First-principles data

Pd4H3 (Cmmm); GGA-PBEsol; calculated band gap Eg 0.00 eV
Ag₂Cs₅PO₄ (P-42m, no. 111); r2SCAN meta-GGA; ρ_calc 4.49 g/cm³; formation energy with respect to competing phases 130 meV per atom; cohesion energy 3.43 eV/atom
Cs5Rb4AuO (Cmcm), (011) surface; r2SCAN meta-GGA; surface energy γ 0.08 J/m^2
ScPtTe(001) surface (P4/nmm, no. 129); r²SCAN+rVV10; electron work function 5.41 eV
YCaTe₂ (P4/nmm, no. 129); r2SCAN meta-GGA; cell volume per atom 30.6 Å³/atom
Zr11N12 (P-3m1), spin-orbit: if heavy; isotropic Eliashberg theory in r²SCAN; superconducting Tc within the isotropic approximation to Eliashberg theory 9.1 K
Cu₂ZrHf(1-10) surface (P1, no. 1); r2SCAN meta-GGA; surface energy γ 1.98 J/m^2
Al₃GaAs₄(11-21) surface (P6₃mc, no. 186); r²SCAN+rVV10 (remark: may be polar); surface energy γ 1.05 J/m^2